Computed values

An O atom (bonded to 3 In and 1 Ga; 3.10 Å from the defect) at an O vacancy holding one H (charge -1; as H on metal; the missing O was bonded to 4 In; nearest metals In at 1.9 Å, In at 2.0 Å, In at 2.5 Å, In at 2.7 Å and Ga at 3.6 Å) in amorphous InGaZnO4 with a low mass density of 5.53 g cm⁻³ was studied in DFT-r2SCAN (remark: not checked against measurements; a learned potential made the glass; metals trap two of the electrons, and in HSE06 such forms are almost never as stable as charge +1; includes a lasting rearrangement of the glass; without the cell's charged background, about 0.2 eV higher per unit of positive charge; with the core hole its sign may differ), where its initial-state ΔBE(O 1s) vs. the O mean in the defect-free film equals -0.19 eV and its O 1s BE shift (initial state only, same atom, defective minus pristine) equals -0.03 eV.